## non-crystalline In-Ga oxide of metal composition In:Ga = 1:1, O atom (bonded to 2 In and 1 Ga; 2.88 Å from the defect) at an O vacancy (charge 0; the missing O was bonded to 1 In and 2 Ga; nearest metals Ga at 1.4 Å, In at 1.9 Å, Ga at 2.2 Å, In at 3.6 Å and Ga at 3.7 Å)
HSE06 on r2SCAN geometries results
remark: such values missed their lab check; a learned potential made the glass
¹⁷O quadrupole coupling C_Q (eQV_zz/h): 5.95 MHz

## a-In–Ga–Zn–O with cation ratio In:Ga:Zn = 1:2:1, O atom (bonded to 1 In, 1 Ga and 2 Zn; 3.31 Å from the defect) at interstitial H (charge -1; as a hydroxyl; nearest metals Ga at 2.5 Å, In at 2.7 Å, In at 3.0 Å, Ga at 3.1 Å and Zn at 3.1 Å)
HSE06 on r2SCAN geometries results
remark: such values missed their lab check; a learned potential made the glass; it may ionize in a larger cell; metals trap two of the electrons, and in HSE06 such forms are almost never as stable as charge +1
¹⁷O quadrupole coupling C_Q (eQV_zz/h): -0.93 MHz

## non-crystalline In-Ga oxide of metal composition In:Ga = 2:1, O atom (neighbours In at 2.16 Å (which has 5 O), In at 2.18 Å (5 O), In at 2.24 Å (5 O), In at 2.44 Å (6 O); 2.33 Å from the defect) at an O vacancy holding one H (charge +1; as H on metal; the missing O was bonded to 2 In and 1 Ga; nearest metals Ga at 1.9 Å, In at 2.3 Å, In at 2.6 Å, In at 3.2 Å and In at 3.4 Å)
r2SCAN results
remark: such values missed their lab check; a learned potential made the glass
¹⁷O quadrupole coupling C_Q (eQV_zz/h): 2.58 MHz
quadrupole asymmetry parameter η: 0.45

## non-crystalline Ga-Zn oxide of metal composition Ga:Zn = 1:1, O atom (bonded to 1 Ga and 2 Zn; 2.85 Å from the defect) at an O vacancy holding two H (charge +2; as one H on metal and a hydroxyl; the missing O was bonded to 2 Ga and 1 Zn; nearest metals Ga at 1.7 Å, Ga at 1.9 Å, Zn at 2.3 Å, Zn at 2.7 Å and Ga at 3.4 Å)
r2SCAN results
remark: such values missed their lab check; a learned potential made the glass
¹⁷O quadrupole coupling C_Q (eQV_zz/h): -4.20 MHz
quadrupole asymmetry parameter η: 0.85

## non-crystalline Ga-Zn oxide of metal composition Ga:Zn = 5:1, O atom (bonded to 2 Ga and 1 Zn at 1.83 to 2.05 Å) (the lower in coupling of 2 such), defect-free, quenched sample 4
HSE06 on r2SCAN geometries results
remark: such values missed their lab check; a learned potential made the glass
¹⁷O quadrupole coupling C_Q (eQV_zz/h): 5.08 MHz

## non-crystalline In-Zn oxide of metal composition In:Zn = 2:1, O atom (bonded to 3 In and 1 Zn; 3.81 Å from the defect) at interstitial H (charge +1; as a hydroxyl; nearest metals Zn at 2.4 Å, In at 2.6 Å, In at 2.8 Å, In at 2.9 Å and In at 3.0 Å)
HSE06 on r2SCAN geometries results
remark: such values missed their lab check; a learned potential made the glass; the structure isn't a minimum in HSE06; the sign means little, as η is near 1
¹⁷O quadrupole coupling C_Q (eQV_zz/h): 2.00 MHz

## non-crystalline In-Zn oxide of metal composition In:Zn = 1:2, O atom (bonded to 2 In and 2 Zn at 1.97 to 2.22 Å), defect-free, quenched sample 4
HSE06 on r2SCAN geometries results
remark: such values missed their lab check; a learned potential made the glass
¹⁷O quadrupole coupling C_Q (eQV_zz/h): -1.26 MHz

## amorphous In-Ga-Zn oxide (In:Ga:Zn = 2:3:1), O atom (bonded to 2 In and 2 Ga; 2.64 Å from the defect) at an O vacancy (charge +2; the missing O was bonded to 4 In; nearest metals In at 2.0 Å, In at 2.3 Å, In at 2.3 Å, In at 2.4 Å and Ga at 3.8 Å)
r2SCAN results
remark: such values missed their lab check; a learned potential made the glass; includes a lasting rearrangement of the glass
¹⁷O quadrupole coupling C_Q (eQV_zz/h): 3.38 MHz
quadrupole asymmetry parameter η: 0.86

## amorphous In-Zn oxide (In:Zn = 1:5), O atom (bonded to 2 In and 2 Zn; 3.06 Å from the defect) at an O vacancy (charge 0; the missing O was bonded to 2 In and 2 Zn; nearest metals In at 1.2 Å, Zn at 2.0 Å, In at 2.5 Å, Zn at 2.7 Å and Zn at 3.6 Å)
HSE06 on r2SCAN geometries results
remark: such values missed their lab check; a learned potential made the glass; the sign means little, as η is near 1
¹⁷O quadrupole coupling C_Q (eQV_zz/h): 1.99 MHz

## a-In–Ga–Zn–O with cation ratio In:Ga:Zn = 1:3:2, O atom (bonded to 1 In and 2 Ga at 1.83 to 2.09 Å), defect-free, quenched sample 6
r2SCAN results
remark: such values missed their lab check; a learned potential made the glass
¹⁷O quadrupole coupling C_Q (eQV_zz/h): 5.25 MHz
quadrupole asymmetry parameter η: 0.24

## amorphous In-Zn oxide (In:Zn = 1:1), O atom (bonded to 3 In and 1 Zn at 2.09 to 2.22 Å), defect-free, quenched sample 6
HSE06 on r2SCAN geometries results
remark: such values missed their lab check; a learned potential made the glass
¹⁷O quadrupole coupling C_Q (eQV_zz/h): -3.30 MHz

## a-In–Ga–Zn–O with cation ratio In:Ga:Zn = 3:2:1, O atom (bonded to 2 Ga and 2 Zn; 2.93 Å from the defect) at interstitial H (charge -1; as H on metal; nearest metals Zn at 1.8 Å, In at 1.8 Å, In at 2.7 Å, Zn at 3.3 Å and Zn at 3.3 Å)
LAK on r2SCAN geometries results
remark: such values missed their lab check; a learned potential made the glass; usually not the lowest form at this charge
¹⁷O quadrupole coupling C_Q (eQV_zz/h): 3.85 MHz

## non-crystalline Ga2O3, O atom (bonded to 2 Ga; to 3 Ga without the defect; 3.11 Å from the defect) at an O vacancy (charge +2; the missing O was bonded to 2 Ga; nearest metals Ga at 2.5 Å, Ga at 2.9 Å, Ga at 3.2 Å, Ga at 3.4 Å and Ga at 3.6 Å)
HSE06 on r2SCAN geometries results
remark: such values missed their lab check; a learned potential made the glass; includes a lasting rearrangement of the glass
¹⁷O quadrupole coupling C_Q (eQV_zz/h): -5.31 MHz

## non-crystalline In2O3, O atom (of a hydroxyl; neighbours In at 2.22 Å (which has 6 O), In at 2.24 Å (4 O), In at 2.46 Å (6 O); H at 1.004 Å; 1.0 Å from the defect) at interstitial H (charge -1; as a hydroxyl; nearest metals In at 2.5 Å, In at 2.6 Å, In at 2.7 Å, In at 2.8 Å and In at 2.9 Å)
LAK on r2SCAN geometries results
remark: such values missed their lab check; a learned potential made the glass; it may ionize in a larger cell; metals trap two of the electrons, and in HSE06 such forms are almost never as stable as charge +1; includes a lasting rearrangement of the glass
¹⁷O quadrupole coupling C_Q (eQV_zz/h): -4.01 MHz
quadrupole asymmetry parameter η: 0.14

## amorphous In-Zn oxide (In:Zn = 5:1), O atom (bonded to 3 In and 1 Zn at 2.04 to 2.36 Å), defect-free, quenched sample 4
r2SCAN results
remark: such values missed their lab check; a learned potential made the glass
¹⁷O quadrupole coupling C_Q (eQV_zz/h): 1.96 MHz
quadrupole asymmetry parameter η: 0.77

## amorphous In-Ga oxide (In:Ga = 1:5), O atom (bonded to 4 Ga; 2.26 Å from the defect) at an O vacancy (charge +2; the missing O was bonded to 3 Ga; nearest metals Ga at 2.0 Å, Ga at 2.0 Å, Ga at 2.3 Å, Ga at 2.8 Å and Ga at 3.0 Å)
r2SCAN results
remark: such values missed their lab check; a learned potential made the glass
¹⁷O quadrupole coupling C_Q (eQV_zz/h): -2.17 MHz
quadrupole asymmetry parameter η: 0.33